DFT results

r2SCAN+rVV10 predicts that the polar Pca2₁ phase of Hf0.5Zr0.5O2 with 6.25 cat.% Sc and compensating vacancies on 1.56% of O sites (epitaxially strained to the (001) plane of the polar phase at +1% biaxial strain, in its own lowest-energy orientation, single Hf15Zr15Sc2O63 SQS) has an O effective coordination number of 3.4 and an average length of bonds to O of 2.138 Å.